Formula & Space group & Case & Theory & Magnetic ions' share of the states at the poorer edge of that gap [%] \\
\hline
orthorhombic BaFeTeO₆ & C222₁ & - & PBEsol+DMFT at 600 K & 40 \\
trigonal MgMnTe₂ & P-3m1 & double counting: following, kelvin: 600 & PBEsol+DMFT at 600 K & 2 \\
KLiMnS2 & I-4m2 & - & PBEsol+DMFT at 600 K & 32 \\
Li2FeO3 & Cc & double counting: following, kelvin: 600 & PBEsol+DMFT at 600 K & 47 \\
tetragonal LiVO₂ & I4₁/amd & double counting: following, kelvin: 600 & PBEsol+DMFT at 600 K & 0.0 \\